Simulation summary

compound & case & functional & remark & log10(r/s⁻¹) per free site from the gas at 1 Torr and 100 °C & log10(r/s⁻¹) per free site from the gas at 1 Torr and 200 °C & log10(r/s⁻¹) per free site from the gas at 1 Torr and 300 °C & log10(r/s⁻¹) per free site from the gas at 1 Torr and 400 °C & common logarithm of the rate coefficient in s⁻¹ for reaction from the adsorbed state at T = 100 °C & common logarithm of the rate coefficient in s⁻¹ for reaction from the adsorbed state at T = 200 °C \\
\hline
α-cristobalite SiO$_2$(101) surface with 4.9 single silanol groups/nm² & reaction O-SiH2(NHtBu)* + NH2 → O-SiH(NHtBu)* + NH3 (hydrogen abstraction by a radical; following O-H* + SiH2(NHtBu)2 → O-SiH2(NHtBu)* + tBuNH2; the grafted Si is bonded to one O of the surface), lateral cell size 1.63 nm² & transition-state theory on HSE06-D3(BJ)//r²SCAN+rVV10 with a ωB97M-V cluster correction & not checked against measurements; depends by tenths of an eV on whether the radical is hydrogen-bonded; depends on whether the radical takes a hydrogen bond & 2.0 & 2.4 & 2.6 & 2.8 & 6.1 & 7.6 \\